Computed values

adlayer of Cp on Ni-terminated δ-Ni2Si(100) (axes b < a < c), A = 1.05 nm² | r2SCAN+rVV10//rev-vdW-DF2 (remark: not checked against measurements; at best metastable in rev-vdW-DF2; a forced packing, past saturation) | mean formation energy per adsorbate at 4.8 per nm², against CH<sub>4</sub>(g) and H<sub>2</sub>(g) 6.47 eV
atomic I adsorbed on Si-terminated PtSi(011) (axes b < a < c), A = 1.58 nm² | rev-vdW-DF2 (remark: not checked against measurements; lies above a mixture of thinner and denser layers in rev-vdW-DF2) | ΔE<sub>f</sub> per adsorbate at 8.9 nm^-2 vs. I2(g), mean -0.91 eV